Calculated properties

We ran r2SCAN on Ba2CoS2Br2 in I4/mmm, tetragonal (spins ferromagnetic) (remark: doubtful: it includes the strain energy of another functional's geometry) and found that its energy of formation is -1.87 eV/atom.
When AlGaN2 in P3m1, trigonal is calculated with PBEsol, the elastic constant C33 is 382.9 GPa, the elastic constant C44 is 97.50 GPa, the Poisson's ratio (Hill average) is 0.259, the Vickers hardness (empirical estimate) is 17.05 GPa, the longitudinal speed of sound in a polycrystal is 8.551 km/s and the transverse speed of sound in a polycrystal is 4.880 km/s.
We ran PBE on dimolybdenum trisulfide (Mo2S3) in P2_1/m, monoclinic (+2.4% biaxial strain in the (100) plane) and found that its lattice constant a is 6.082 Å, its lattice constant b is 3.283 Å, its lattice constant c is 8.878 Å, its density is 5.554 g/cm³, its mean distance to the nearest neighbour is 2.393 Å and its shortest distance from Mo to its first shell of neighbours is 2.332 Å. In experiments on unstrained Mo2S3 (monoclinic, P21/m), the density is 5.91 g/cm³.
We ran SevenNet-l3i5 (machine-learned potential) on Zr3GeO8 in Amm2 and found that its lowest optical phonon at the zone centre (negative if imaginary) is 48.76 cm⁻¹.
When CoAuIn2 in Cmmm is calculated with PBEsol (remark: doubtful), the largest spin moment on one atom is 1.068 μB.
When SiGe in Pmm2, orthorhombic is calculated with HSE06, the calculated band gap is 1.17 eV. Measurements on Si0.5Ge0.5 (alloy, amorphous) find an optical gap of 1.43 eV (film, hydrogenated a-Si,Ge:H, about 50 at.% Ge, magnetron sputtered, Tauc plot).
When TaRuC2 in P-6, hexagonal is calculated with WC, the density of states within about 0.4 eV of the Fermi level is 0.447 states/eV per atom.
We ran PBE on Pb2TiSnO6 in P4/mmm, tetragonal and found that its energy of formation is -1.77 eV/atom.
We ran PBE on SnGe in F-43m and found that its volume is 30.6 Å³/atom.
We ran PET-OMat-S (machine-learned potential) on Y2Bi2SbCl in P3m1, trigonal (remark: doubtful: it includes the strain energy of another functional's geometry) and found that its energy of formation is -0.58 eV/atom.
When a sheet of SnZrS4 is calculated with PBEsol, the mean distance to the nearest neighbour is 2.547 Å, the height between the outermost atoms is 2.932 Å, the lattice constant a is 3.628 Å, the lattice constant b is 6.379 Å and the mean distance from the Zr site to its 6 nearest neighbours is 2.566 Å.
When NbW3S8 in Pm, monoclinic is calculated with r²SCAN+D3(BJ), the energy of formation is -0.88 eV/atom.
When a sheet of WReS4 (+0.5% biaxial strain in its plane) is calculated with MS2, the density of states within about 0.2 eV of the Fermi level is 0.477 states/eV per atom.
When Sr2ZrCrO6 in P4/mmm, tetragonal is calculated with PBEsol, the density of states within about 0.2 eV of the Fermi level is 0.389 states/eV per atom, the spin polarisation near the Fermi level is 99.99 % and the largest spin moment on one atom is 1.844 μB.
When a sheet of CdZnCl4 (+2% biaxial strain in its plane) is calculated with PET-OMat-S (machine-learned potential) (remark: without LO-TO splitting), the top optical phonon is 228 cm-1.
When LaNiSi in I4_1md, tetragonal is calculated with PBE, the calculated band gap is 0.00 eV. Experimentally, it has a band gap of 0 eV (a metal, no gap).